Cs3NbS4 (space group #62), species: NbS3 S, start: crystal
functional: r2SCAN+rVV10
energy given off on taking up solid NbS3: 0.08 eV per formula unit of NbS₃
mass that the first step takes up as NbS3: 54.9 %
energy given off on taking up solid S: 0.05 eV per S atom
mass that the first step takes up as S: 27.2 %